{"compound": "Sc₂Pt", "space_group": "P6̄2m, hexagonal", "method": "DFT-r2SCAN", "Sc-3d N(EF) per eV per Sc atom": 1.09, "Pt-5d N(EF) per eV per Pt atom": 0.14}
{"compound": "CoPa₂ZrS₅", "space_group": "Cmc2₁, orthorhombic", "method": "DFT-r2SCAN", "Co-3d N(EF) per eV per Co atom": 0.32, "Pa-6d N(EF) per eV per Pa atom": 0.23, "Pa-5f N(EF) per eV per Pa atom": 1.02, "Zr-4d N(EF) per eV per Zr atom": 0.40, "S-3p N(EF) per eV per S atom": 0.030}
{"compound": "Ca₃Cu₂Ga₄", "space_group": "C2/m, monoclinic", "method": "DFT-r2SCAN", "Ca-3d N(EF) per eV per Ca atom": 0.41, "Cu-3d N(EF) per eV per Cu atom": 0.11, "Ga-4s N(EF) per eV per Ga atom": 0.038, "Ga-4p N(EF) per eV per Ga atom": 0.60}
{"compound": "Ca₅PtAu₄", "space_group": "P4/mmm, tetragonal", "method": "DFT-r2SCAN", "Ca-3d N(EF) per eV per Ca atom": 0.55, "Pt-5d N(EF) per eV per Pt atom": 0.10, "Au-5d N(EF) per eV per Au atom": 0.042}
{"compound": "Mg₂Rh₃Si", "space_group": "Cmmm, orthorhombic", "method": "DFT-r2SCAN", "Rh-4d N(EF) per eV per Rh atom": 0.27, "Si-3p N(EF) per eV per Si atom": 0.13}
{"compound": "LaYB12", "space_group": "P4/mmm", "method": "DFT-r2SCAN", "La-5d N(EF) per eV per La atom": 0.29, "La-4f N(EF) per eV per La atom": 0.15, "Y-4d N(EF) per eV per Y atom": 0.34, "B-2p N(EF) per eV per B atom": 0.059}
{"compound": "YZrRh", "space_group": "P6̄2m, hexagonal", "method": "DFT-r2SCAN", "Y-4d N(EF) per eV per Y atom": 0.89, "Zr-4d N(EF) per eV per Zr atom": 1.24, "Rh-4d N(EF) per eV per Rh atom": 0.35}
{"compound": "ScHf₃Fe₄", "space_group": "R3̄m, rhombohedral", "method": "DFT-r2SCAN", "Sc-3d N(EF) per eV per Sc atom": 0.086, "Hf-5d N(EF) per eV per Hf atom": 0.12, "Fe-3d N(EF) per eV per Fe atom": 0.22}
{"compound": "Nb4MoGe3", "space_group": "I4/mcm", "method": "DFT-r2SCAN", "Nb-4d N(EF) per eV per Nb atom": 0.81, "Mo-4d N(EF) per eV per Mo atom": 0.88, "Ge-4s N(EF) per eV per Ge atom": 0.013, "Ge-4p N(EF) per eV per Ge atom": 0.13}
{"compound": "LaMn₇O₁₂", "space_group": "C2/m, monoclinic", "method": "r2SCAN+U", "La-5d N(EF) per eV per La atom": 0.013, "La-4f N(EF) per eV per La atom": 0.003, "Mn-3d N(EF) per eV per Mn atom": 0.20, "O-2p N(EF) per eV per O atom": 0.094}
{"compound": "Ni₆PdPt₃", "space_group": "P2₁/m, monoclinic", "method": "DFT-r2SCAN", "Ni-3d N(EF) per eV per Ni atom": 1.02, "Pd-4d N(EF) per eV per Pd atom": 0.63, "Pt-5d N(EF) per eV per Pt atom": 0.42}
{"compound": "V₅CrAl₂", "space_group": "I4/mmm, tetragonal", "method": "DFT-r2SCAN", "V-3d N(EF) per eV per V atom": 0.71, "Cr-3d N(EF) per eV per Cr atom": 0.35, "Al-3p N(EF) per eV per Al atom": 0.053}
{"compound": "MoNi₉In₂", "space_group": "P4/mmm, tetragonal", "method": "DFT-r2SCAN", "Mo-4d N(EF) per eV per Mo atom": 0.75, "Ni-3d N(EF) per eV per Ni atom": 0.30, "In-5s N(EF) per eV per In atom": 0.026, "In-5p N(EF) per eV per In atom": 0.15}
{"compound": "BaAu₄Ge₁₂", "space_group": "Im3̄, cubic", "method": "DFT-r2SCAN", "Ba-5d N(EF) per eV per Ba atom": 0.10, "Au-5d N(EF) per eV per Au atom": 0.022, "Ge-4s N(EF) per eV per Ge atom": 0.015, "Ge-4p N(EF) per eV per Ge atom": 0.28}
{"compound": "ScNiPdAu", "space_group": "I4̄m2, tetragonal", "method": "DFT-r2SCAN", "Sc-3d N(EF) per eV per Sc atom": 0.44, "Ni-3d N(EF) per eV per Ni atom": 0.38, "Pd-4d N(EF) per eV per Pd atom": 0.11, "Au-5d N(EF) per eV per Au atom": 0.050}
{"compound": "TaVSb₄", "space_group": "Cm, monoclinic", "method": "DFT-r2SCAN", "Ta-5d N(EF) per eV per Ta atom": 0.26, "V-3d N(EF) per eV per V atom": 0.41, "Sb-5s N(EF) per eV per Sb atom": 0.007, "Sb-5p N(EF) per eV per Sb atom": 0.051}